With r2SCAN+rVV10 with HSE06 band edges, we obtain for Br_Sb in gallium antimonide (GaSb) (remark: an unsure finite-size correction; spin-orbit coupling matters here, and is left out) a (+1/+2) thermodynamic transition level above the valence band edge of 0.47 eV and a (+1/+2) thermodynamic transition level below the conduction band edge of 0.41 eV.
Calculations on a nearest-neighbor Y_Hf–La_Hf pair in polar orthorhombic hafnium oxide (Pca2₁, no. 29) (charge -1, spin 1/2, about C1 symmetry, nucleus: Hf with 7 O at 2.04 to 2.23 Å, 3.02 Å from the atom with the most spin) with DD-PBE0 on HSE06 geometries (remark: this charge is never the stable one; the electron may be partly the host's own; the isotropic part lacks core polarization) yield a Hf-177 isotropic HFCC of -6.37 MHz and a ¹⁷⁷Hf dipolar HFC A_dip (A∥ = A_iso + 2A_dip) of -0.27 MHz.
Calculations on the aqueous oxidation of the Si-H bond of Si-H at a corner of a ten-atom cage cut from silicon and capped with H, as on a (111) face (a cluster model of silicon) by peracetic acid with HF (one-step oxidation mechanism, with 3 additional explicit waters, etchant as a preformed complex at 1 M) with r2SCAN-D4/SMD//B3LYP-D4 (remark: this method missed its lab check; the change with temperature is unreliable; another saddle is lower in this method) yield a common logarithm of the transition-state theory (TST) rate per bond per second with 1 molar pre-associated etchant at 80 °C of -1.2.
With rev-vdW-DF2, we obtain for the band of the Ru-C stretch of CH bonded to two C and Ru (mixed with the skeletal bend at CH bonded to two C and Ru; one mode per cell) at the reacting site after the step C5H5* → C5H4* + H* (earlier: Cp is adsorbed alone) on bare Ru(0001) (1.0 nm² cell) (remark: not checked against measurements; the product may have lower forms) an integrated IR absorption intensity per cell, polarised along the surface normal of 0.0 km/mol.
With PBEsol ΔSCF on r2SCAN geometries, we obtain for Ag_Ti in rutile titanium dioxide (charge -3, atom: O with 2 Ti at 1.82 to 1.85 Å and 1 Ag at 2.27 Å, 2.3 Å from the defect) (remark: such values missed their lab check) a binding-energy shift of the O 1s photoemission peak from its position in the defect-free material of -0.21 eV.
With ωB97X-D3(BJ), we obtain for the reactant complex of the gas-phase reaction Ru(C2H5)Cp(CO)2 + Si(NH2)(OSiH3)3 → Ru(NHSi(OSiH3)3)Cp(CO)2 + C2H6 (singlet; second reactant: a molecular model of an amino group on oxide; surface modeled: silicon oxynitride) an entropy difference ΔS vs. free reactants (298 K, 1 bar) of -200.5 J/(mol K) and a sum of Hirshfeld atomic charges Σq over the fragment from reactant 1 of 0.03 e.
With RPBE//rev-vdW-DF2, we obtain for the reaction Ti(N(CH3)2)3(Cp)* → Ti(cyclo[CCHCHCHCH])(N(CH3)2)3* + H* on Si-terminated C54-TiSi2(111) precovered with 13.2 H per nm² (supercell area of 1.82 nm²) (remark: the layer has a lower arrangement that the search missed; the surface itself rearranges; counts from the reactant's rearranged layer; the top may be too high, as its layer is in a higher form than the reactant's; the search may have missed a lower arrangement of the layer; may include a further rebuilding of the surface) an Ea,app (from the gas-phase reactant) of 2.92 eV.
Calculations on a shorted capacitor of polar (Pca21) Hf0.5Zr0.5O2 (001) between N-ended TiN(111) electrodes (8 cation planes thick, ordered alloy, rock-salt TiN strained to fit the film, abrupt single-domain model, polarization counted from cubic fluorite, with 1/2 H added for each outermost cation at its top interface, polarized away from the top interface) with PBEsol with a finer k-mesh on r2SCAN+rVV10 geometries (remark: not checked against measurements; an electrode reconstructed; an electrode reconstructed in the reference capacitor; includes any change in the interface's reconstruction) yield a hydrogenation energy of the interface relative to the stoichiometric one, referenced to H₂ at 0 K, uncorrected of -1.33 eV per H added.
Calculations on one H2O molecule in amorphous ZnSnO₃ network with rev-vdW-DF2 on r2SCAN+rVV10 geometries (remark: not checked against measurements; a learned potential made the glass; for the intact gas, which may also react with the glass; may be too low, as a cell with no path isn't counted; in some cells the energy may include a settling of the glass, or a lower site may be missing) yield a barrier to diffusion (highest point of the easiest path through the glass, relative to the lowest site, median from one cell) of 3.24 eV.
Calculations on a 4-atom Nb cluster on bare RuAl(110) (lowest flat-lying form) with GGA-PBEsol yield a shortest Nb-Nb distance in the cluster of 2.46 angstrom, a shortest adsorbate–Ru(surface) distance of 2.32 angstrom, a cluster net charge from Bader analysis of 1.09 e, a cluster-projected net spin moment, Hirshfeld scheme of 0.0 μ_B and an E_adh, frozen free-cluster reference (positive = bound) of 17.88 eV.
With HSE, we obtain for a nearest-neighbor B_N–Al_B pair in h-boron nitride (P6₃/mmc, no. 194) (at the measured lattice, charge -1, spin 1/2, about Cs symmetry, nucleus: N with 3 B at 1.43 to 1.47 Å, 2.51 Å from the atom with the most spin, mean of 2 alike) a principal component of A(¹⁴N) with the smallest absolute value of 8.46 MHz, a ¹⁴N A-tensor eigenvalue of intermediate magnitude of 8.53 MHz, a principal ¹⁴N hyperfine coupling constant of largest magnitude of 14.1 MHz and a core contribution to A_iso(¹⁴N) of -1.50 MHz.
Calculations on an Sb-for-Ge substitution at the (Ge2O)≡Ge• dangling-bond site near GeO₂ on Ge(001) (0.8 angstroms inside the germanium from interface 1) with r²SCAN (remark: one site in one model; not checked against measurements) yield a passivation reaction energy (negative if exothermic) exchanging atoms with rhombohedral Sb and Ge (Fermi level at mid-gap of Ge) of -0.40 eV.
With GGA-PBEsol, we obtain for the band of the bend of OH bonded to Hf and Si (mixed with the Si-O stretch of OH bonded to Si; one mode per cell) at the reacting site before the step O-Hf(OMe)3* + H2S → O-Hf(OMe)2(SH)* + MeOH (earlier: Hf(OMe)4 monomer binds at O-H and loses OMe as MeOH) on OH-terminated α-cristobalite SiO₂(101) with 4.9 single Si-OH groups per nm² (1.6 nm² surface cell) (remark: such values missed their lab check in r2SCAN+rVV10) a harmonic vibrational wavenumber ν̃ of 923 cm⁻¹.
Calculations on a vanadium-on-carbon substitution in silicon carbodiimide nitride (Si₂CN₄) (Aea2, no. 41) with r²SCAN yield a closest vanadium–nitrogen distance, charge state +2 of 1.64 angstrom, an off-centre displacement of the V atom at charge +2 of 1.20 angstrom, a closest vanadium–nitrogen distance, charge state +1 of 1.66 angstrom, an off-centre displacement of the V atom at charge +1 of 1.14 angstrom, a closest vanadium–nitrogen distance, charge state 0 of 1.68 angstrom and an off-centre displacement of the V atom at charge 0 of 1.14 angstrom.
With r²SCAN, we obtain for Hᵢ in cadmium telluride (CdTe) (spin-polarized, total moment 1 μB at charge state 0 and 0 μB at charge state -1) (remark: one charge is never the lowest (negative U); one vibration describes it poorly; from an extrapolated curve; such values missed their lab check) a SHR in charge state 0, from the geometry of charge state -1 of 46 and a SHR in charge state -1, from the geometry of charge state 0 of 120.
Calculations on an ordered monolayer of the alcohol C8H18O (R-OH → RO* + ½ H2, R = octyl) on bare Pt(111) surface (surface density 4.28 molecules per nm², 2 in each cell) with rev-vdW-DF2 (remark: this kind of calculation missed its lab check) yield a height of the monolayer's topmost atom above that of the uncoated surface, excluding hydrogen atoms of 9.5 angstrom.
Calculations on the reaction cyclo[C(O)CCHCHCCCH2CH2]* → CHCHCC(O)CH2CH2CC* on Ir(100) with RPBE//rev-vdW-DF2 (remark: not checked against measurements) yield a reaction energy for separately adsorbed reactants and products of -0.67 eV.
With DD-r2SCAN, we obtain for Hg_In in bixbyite indium oxide (In site with 6 O ligands, mean bond length 2.19 Å, net spin moment 0 μB when the charge is +1 and 1 μB when it is 0) (remark: a lower electronic state was found; the host also self-traps holes; such barriers missed their lab check, and real ones can be far lower) an Eb,p (classical, CC diagram, q = 0 before capture) of 0.05 eV and a ΔEb for h⁺ capture (Marcus), initial charge state 0 of 0.01 eV.
With optB86b-vdW on r2SCAN geometries, we obtain for migration of the chromium interstitial in tantalum diboride (TaB₂) (P6/mmm, no. 191) (remark: not checked against measurements) an in-plane migration barrier, (001) plane of 2.21 eV, a 3D migration barrier of 2.90 eV, a highest saddle-point energy along the Cr diffusion path relative to bulk Cr of 8.61 eV, an energy cost of the true interstitial over the most stable form, where it replaces a host atom on its site of 1.60 eV and an Em for the direct interstitial mechanism, solute never residing on a host site of 0.61 eV.
Calculations on potassium diffusing by the vacancy mechanism in molybdenum disilicide (MoSi₂) (I4/mmm, no. 139) (substitutional on the Si site, paired with a Si vacancy, chemical potentials limited by the elemental phases or spontaneous vacancy formation, competing compounds neglected) with optB86b-vdW on r2SCAN geometries (remark: the same calculation in r2SCAN missed its lab check; may not be converged with the cell's size; diffusion in real samples may be far faster) yield a diffusion activation energy at the equilibrium vacancy concentration under Mo-rich conditions of 1.86 eV and a diffusion activation energy at the equilibrium vacancy concentration under Si-rich conditions of 2.55 eV.
With optB86b-vdW on r2SCAN geometries, we obtain for tin diffusing by the vacancy mechanism in zirconium (Zr) (P6₃/mmc, no. 194) (Zr-site substitutional–vacancy pair, vacancy also on the Zr site) (remark: not checked against measurements) an in-plane migration barrier, (001) plane of 0.88 eV, an upper-bound activation energy for migration in three dimensions of 1.02 eV, an energy of the highest solute–vacancy exchange transition state above the lowest-energy solute–vacancy pair of 0.88 eV and a vacancy–solute binding energy, positive for attraction of 0.10 eV.
With rev-vdW-DF2//r2SCAN+rVV10, we obtain for the reaction Zr(hfac)3* + F* + Hhfac(g) → Zr(hfac)4* + HF(g) at a top Zr atom (originally bonded to 6 F; already out on the surface, 6.4 Å from its lattice site) on ZrO₂(1̄11) (monoclinic, fluorinated surface, 18.0 F/nm²) (after surface restructuring, in a cell of 1.33 nm²) (remark: not checked against measurements; crowded by its periodic images; the last uptake includes an O atom's return to its site; the surface has many rebuilt forms, and lower ones may exist; the surface is metastable, as it has a lower form) a ligand uptake energy (negative = exothermic) of 0.58 eV.
Calculations on an O atom (neighbours Ga at 1.81 Å (which has 5 O), Ga at 1.91 Å (5 O), Zn at 1.94 Å (5 O)) in amorphous oxide with a metal composition of In:Ga:Zn = 1:4:1 (defect-free quenched configuration #4, spectral broadening 1 eV, measured ZnO peak used as the energy calibration standard) with r2SCAN with a full core hole (remark: not checked against measurements; a learned potential made the glass) yield a X-ray absorption cross-section σ at O K-edge peak 1 of 3 of 0.96 Mb, a peak absorption cross section at the oxygen K edge (2nd peak out of 3) of 1.03 Mb and a σ_peak (O K-edge XAS, peak 3 of 3) of 0.81 Mb.
With RPBE//rev-vdW-DF2, we obtain for CH₃NC* dissociation to CH₂NC* + H* on the (100) face of Ni-terminated δ-Ni₂Si, axes chosen so that b < a < c, carrying 15.3 Si per nm² (supercell area of 1.05 nm²) (remark: not checked against measurements) a reaction energy for separately adsorbed reactants and products of 0.08 eV.
With r2SCAN ΔSCF on r2SCAN+rVV10 geometries, we obtain for a C atom (in C6H12NSi2; bonded to H and Si, and to 3 Ti of the surface; one of 3 alike) of reacted SiMe3(NHSiMe3) (split into C6H12NSi2 (on Ti) and 7 × H (on Ti)) on bare Ti(0001) (coverage 0.84 per nm²) (remark: not checked against measurements; other products may be lower) a core-level C 1s binding-energy shift (relative to C bonded to 3 H and Si in gaseous SiMe3(NHSiMe3), after adding the adsorbate-free surface's work function) of -2.79 eV, an initial-state part of the C 1s shift (relative to C bonded to 3 H and Si in gaseous SiMe3(NHSiMe3), after adding the adsorbate-free surface's work function) of 0.88 eV and a final-state (screening) part of the C 1s shift (relative to C bonded to 3 H and Si in gaseous SiMe3(NHSiMe3), after adding the adsorbate-free surface's work function) of -3.67 eV.
Calculations on the vapor-phase conversion of Pt(CH₃)₂(CO) into PtH(SiHCl₂)(CH₃)₂(CO) via SiH₂Cl₂ oxidative addition with ωB97X-D3(BJ) (remark: the bond is only partly broken in the product) yield an entropy of reaction at 298 K and 1 bar of -176.0 J/(mol K) and a zero-point energy correction to the reaction enthalpy of 6.4 kJ mol⁻¹.
Calculations on the product complex of the gas-phase ligand exchange Ta((CH3)3CN)(N(CH3)2)3 + SiH(CH3)3 → TaH((CH3)3CN)(N(CH3)2)2 + Si(CH3)3(N(CH3)2) (multiplicity = 1) with ωB97X-D3(BJ) yield an interatomic distance R(Ta-N) for the bond cleaved during the reaction of 2.38 angstrom, a Ta–N Mayer BO (bond cleaved in the reaction) of 0.31, an interatomic distance R(Si-H) for the bond cleaved during the reaction of 2.66 angstrom, a Si–H Mayer BO (bond cleaved in the reaction) of 0.05, a r(Ta–H) for the bond made in the reaction of 1.85 angstrom and a Mayer bond order of the Ta–H bond formed in the reaction of 0.92.
With RPBE on r2SCAN geometries, we obtain for rhodium diffusing by the vacancy mechanism in Ti₂AlC (P6₃/mmc, no. 194) (Al-site substitutional–vacancy pair, vacancy also on the Al site) (remark: not checked against measurements; activation energies built on it missed their lab check) an in-plane migration barrier, (001) plane of 0.83 eV and an energy of the highest solute–vacancy exchange transition state above the lowest-energy solute–vacancy pair of 0.26 eV.
Calculations on a nearest-neighbor V_N–Ge_Al pair in aluminum nitride (AlN) (q = -3, S = 1/2, approximate Cs symmetry) with HSE yield a N↑ − N↓ summed over all Al atoms of 0.27 electrons, a N↑ − N↓ summed over all Ge atoms of 0.39 electrons and a N↑ − N↓ summed over all N atoms of 0.34 electrons.
With LAK on r2SCAN geometries, we obtain for cubic BN (F-43m) with O/(O+N) = 3.12% (2.7×10²¹ cm⁻³) (periodic neutral impurities, r2SCAN lattice of the undoped host, spin-orbit coupling neglected) (remark: the same calculation in HSE06 missed its lab check) a theoretical host band gap change from the same number of free electrons alone (jellium countercharge, no dopant atoms) of -0.047 eV, a Drude effective mass of the pure host with as many conduction electrons on a homogeneous positive background of 0.448 mₑ and an intraband plasma frequency of the pure host at equal electron doping with a homogeneous neutralizing background of 2.86 eV.
Calculations on Al/WC(0001) (W-terminated, clean), single adatom with transition-state theory on rev-vdW-DF2 with r2SCAN+rVV10's prefactor (remark: the same calculation in r2SCAN+rVV10 missed its lab check on barriers; only a scale, as the barrier is under 3 kT) yield a surface-diffusion hop rate per path, lowest-barrier direction, 400 °C of 2.6e+11 s⁻¹.
Calculations on O_i near the a-Al₂O₃/a-InGaZnO₄ interface (defect 3.0 Å deep in amorphous InGaZnO₄ from interface 2, attached to 1 In, 1 O and 1 Zn when its charge is 0, to 1 Al, 2 In and 1 Zn when it is -2) with TASK (remark: one site in one model; the glass itself may hold the carrier; includes a wider rearrangement of the stack; not converged with the cell's size; its depth differs with its charge; the same calculation in HSE06 missed its lab check) yield a 0/-2 CTL referenced to the VBM of amorphous InGaZnO₄ of 0.33 eV.